Simulation summary

Q: What does PBEsol give for MgCdF4 [Cmmm]?
A: The unit-cell parameter a is 6.963 Å, the b-axis lattice constant is 6.969 Å, the lattice constant c is 3.241 Å, the mass density is 4.492 g cm⁻³, the mean nearest-neighbour distance is 2.035 Å and the shortest interatomic contact is 1.966 Å.

Task: estimate the PBE result for F substituting for O in MgO [Fm-3m] (1 in 27).
Answer: unit-cell parameter a 4.276 Å, average distance from the impurity site to the 6 nearest atoms 2.240 Å and ΔV/V (per-atom volumes) 2.070 %

Task: estimate the PBEsol result for AgAl [R-3m].
Answer: unit-cell parameter a 2.918 Å and lattice constant c 13.17 Å

Task: estimate the rVV10 result for GeBi₂Te₄ [R3m].
Answer: unit-cell parameter a 4.422 Å, lattice constant c 42.31 Å, mass density 6.959 g cm⁻³, mean nearest-neighbour distance 3.076 Å and mean layer spacing 14.11 Å
In experiments on GeBi2Te4 (trigonal, R-3m), the density is 7.512 g/cm³ (calculated from X-ray cell).

Task: estimate the PBEsol result for a B substitutional on N (B_N) (site 2 of 2) in δ-molybdenum mononitride [P6₃mc] (4.17% B doping).
Answer: unit-cell parameter a 5.688 Å, lattice constant c 5.638 Å, average distance from the impurity site to the 6 nearest atoms 2.177 Å and ΔV/V (per-atom volumes) 0.361 %

Q: What does r²SCAN+D3(BJ) give for a Ge substitutional on Bi (Ge_Bi) in BiAgSCl₂ [Cmcm] (1/6 substitution)?
A: The unit-cell parameter a is 3.962 Å, the b-axis lattice constant is 13.36 Å, the lattice constant c is 8.800 Å, the average distance from the impurity site to the 8 nearest atoms is 2.986 Å and the ΔV/V (per-atom volumes) is -1.825 %.

Q: What does LDA give for a Zn substitutional on Al (Zn_Al) in CsAlO₂ (cesium aluminate) [Fd3̄m] (1/8 substitution)?
A: The unit-cell parameter a is 8.055 Å, the average distance from the impurity site to the 4 nearest atoms is 1.898 Å and the ΔV/V (per-atom volumes) is 0.341 %.

Q: What does PBE+D3(BJ) give for Sb₄S₃Te₃ [Cm]?
A: The unit-cell parameter a is 19.41 Å, the b-axis lattice constant is 4.078 Å, the lattice constant c is 7.039 Å, the mass density is 5.805 g cm⁻³, the mean nearest-neighbour distance is 2.780 Å and the lattice angle β of the conventional cell is 97.27 deg.

Q: What does PBEsol give for O substituting for N in Hf2Nb2C2PN [I4/mmm] (1 in 4)?
A: The unit-cell parameter a is 4.711 Å, the lattice constant c is 9.214 Å, the average distance from the impurity site to the 6 nearest atoms is 2.422 Å and the ΔV/V (per-atom volumes) is 0.601 %.

Task: estimate the PBEsol result for SnMn₃ [P6₃/mmc].
Answer: unit-cell parameter a 5.366 Å, lattice constant c 4.248 Å, mass density 8.887 g cm⁻³, mean nearest-neighbour distance 2.495 Å and shortest interatomic contact 2.430 Å

Q: What does PBEsol give for CuAlNBr [I212121] (under +1.6% of biaxial strain in the (001) plane (on the ordered crystal's own axes))?
A: The unit-cell parameter a is 4.914 Å, the b-axis lattice constant is 4.972 Å and the lattice constant c is 10.79 Å.

Task: estimate the PBEsol result for AlGa₂P₂As [Cm].
Answer: unit-cell parameter a 12.94 Å, b-axis lattice constant 3.907 Å, lattice constant c 5.515 Å, mass density 3.992 g cm⁻³, mean nearest-neighbour distance 2.371 Å and lattice angle β of the conventional cell 115.2 deg

Task: estimate the PBE+D3(BJ) result for SeS (selenium monosulfide) [P2].
Answer: unit-cell parameter a 4.766 Å, b-axis lattice constant 4.132 Å, lattice constant c 7.353 Å and lattice angle β of the conventional cell 90.17 deg

Task: estimate the PBE+D3(BJ) result for a P substitutional on Se (P_Se) (next to 3 Mo) in MoWS₂Se₂ [P3m1] (1/8 substitution).
Answer: unit-cell parameter a 3.217 Å, lattice constant c 12.20 Å, average distance from the impurity site to the 3 nearest atoms 2.413 Å and ΔV/V (per-atom volumes) -1.420 %

Q: What does PBEsol give for a substitutional Fe impurity (Fe_Ir) in face-centered cubic iridium (1/27 substitution)?
A: The unit-cell parameter a is 3.824 Å, the average distance from the impurity site to the 12 nearest atoms is 2.682 Å and the ΔV/V (per-atom volumes) is -0.742 %.

Q: What does PBE give for a Cd substitutional on Al (Cd_Al) in theta-CuAl₂ [I4/mcm] (1/16 substitution)?
A: The unit-cell parameter a is 6.108 Å, the lattice constant c is 4.903 Å, the average distance from the impurity site to the 15 nearest atoms is 3.008 Å and the ΔV/V (per-atom volumes) is 1.711 %.

Q: What does PBE give for ε-tricopper antimonide [Pmmn]?
A: The unit-cell parameter a is 4.270 Å, the b-axis lattice constant is 5.475 Å, the lattice constant c is 5.190 Å, the mass density is 8.551 g cm⁻³, the mean nearest-neighbour distance is 2.631 Å and the shortest interatomic contact is 2.588 Å.
Experimentally, it has a = 5.46 Å (TiCu3 type, high-temperature, on the paper's own axes).

Q: What does PBEsol give for RbFe2Bi2 [I4/mmm]?
A: The unit-cell parameter a is 3.556 Å, the lattice constant c is 19.27 Å, the mass density is 8.384 g cm⁻³, the mean nearest-neighbour distance is 2.799 Å and the shortest interatomic contact is 2.514 Å.

Task: estimate the PBEsol result for O2-lithium cobalt oxide [P6₃mc].
Answer: unit-cell parameter a 2.801 Å, lattice constant c 9.394 Å, mass density 5.092 g cm⁻³, mean nearest-neighbour distance 1.943 Å and shortest interatomic contact 1.907 Å
Measurements on LiCoO2 (P63mc) find a = 2.806, c = 9.52 Å (O2). Measurements on LiCoO2 (α-NaFeO2 type, R-3m) find a density of 5.06 g/cm³ (theoretical density of the crystal).

Q: What does PBE give for Al substituting for Li in LiMg3Ag4 [Im-3m] (1 in 4)?
A: The unit-cell parameter a is 6.604 Å, the average distance from the impurity site to the 8 nearest atoms is 2.815 Å and the ΔV/V (per-atom volumes) is -0.237 %.

Q: What does PBE give for double perovskite strontium aluminum tantalate?
A: The unit-cell parameter a is 7.860 Å, the mass density is 6.554 g cm⁻³, the mean nearest-neighbour distance is 2.108 Å and the mean interatomic distance between strontium and its 12 nearest neighbouring atoms is 2.779 Å.
As measured, Sr2AlTaO6 (Fm-3m) has a = 7.791 Å (double perovskite).

Task: estimate the PBEsol result for Nb substituting for Mo (next to 4 Mo and 4 W) in WMo2 [C2/m] (1 in 24).
Answer: unit-cell parameter a 9.423 Å, b-axis lattice constant 4.437 Å, lattice constant c 5.440 Å, average distance from the impurity site to the 8 nearest atoms 2.734 Å and ΔV/V (per-atom volumes) 0.361 %

Q: What does PBE give for an O substitutional on C (O_C) in Ti₂C (dititanium carbide) [C2/m] (1/12 substitution)?
A: The unit-cell parameter a is 5.329 Å, the b-axis lattice constant is 3.078 Å, the lattice constant c is 5.132 Å, the average distance from the impurity site to the 6 nearest atoms is 2.120 Å and the ΔV/V (per-atom volumes) is -0.579 %.

Q: What does PBEsol give for zinc at the boron position in beta-LuBO3 (with 16.7% zinc)?
A: The unit-cell parameter a is 4.999 Å, the lattice constant c is 16.02 Å, the average distance from the impurity site to the 3 nearest atoms is 1.819 Å and the ΔV/V (per-atom volumes) is 2.753 %.